Simulation summary

PBE gives Pb2IF3 (space group P-3m1) a formation energy of -1.87 eV per atom.

r²SCAN+rVV10 gives Cl6CuK2Pd (space group P2_1) (remark: the magnetic order is undecided) a magnetic moment of 0.10 μB per atom.